[HSE06 ΔSCF] GeO2/Ge(111), Ge atom (bonded to 4 O at 1.73 to 1.75 Å; 3.7 Å into the amorphous GeO2 from the interface) in a stack (remark: atoms' shifts narrowly missed their lab check; one small model of the interface; includes this model's interface dipole): Ge 2p BE shift (reference: mean Ge⁰ peak position inside the Ge layer) = 2.18 eV
[ωB97M-V//ωB97X-D3(BJ)] the gas-phase dissociation TiCl(NH2)2⁻ → TiCl(NH2) + NH2⁻ (remark: not checked against measurements; a ground state's spin is unsure): D(0 K) = 3.87 eV
[r2SCAN+rVV10] Mo_4/NiAl(110) (clean surface), energetically preferred flat adsorption geometry: shortest Mo-Mo distance in the cluster = 2.34 Å, shortest interatomic distance to Ni in the surface = 2.42 Å, net Bader charge of the cluster = -0.77 e, Hirshfeld-partitioned net spin moment on the supported cluster = 0.0 μB, metal–support adhesion energy of the whole cluster, with the free cluster held in its adsorbed shape (positive if bound) = 9.93 eV
[ωB97M-V//ωB97X-D3(BJ)] gas-phase dissociation MoO2(Me-amd)2⁺ → MoO2(Me-amd)⁺ + Me-amd, Me-amd: N,N'-dimethylacetamidinato (remark: not checked against measurements): D(0 K) = 2.75 eV
[ωB97M-V//ωB97X-D3(BJ)] unimolecular decomposition of the isolated AlH2(OH2) cation to AlH2 + H2O⁺ (remark: not checked against measurements): D(0 K) = 7.62 eV
[rev-vdW-DF2] Ir(EtCp)(chd) adsorbed on Ir(111) precovered with 1.2 (EtCp) per nm², 1.61 nm² cell, chd: 1,3-cyclohexadiene (remark: this method missed its lab check on clean surfaces): adsorption energy (negative values indicate binding) = -1.00 eV, shift in adsorption energy vs. the clean surface (positive if weaker) = 0.29 eV
[r2SCAN+rVV10] zinc blende gallium(III) antimonide, chlorine in an interstitial position (Cl_i): Q_Bader(Cl), q = +1 = -0.66 e, Q_Bader(Cl), q = -1 = -0.80 e
[CCSD(T)//ωB97X-D3(BJ)] the gas-phase abstraction AlH(CH3)2 + H → Al(CH3)2 + H2: ΔH_rxn at 298 K = -77.1 kJ/mol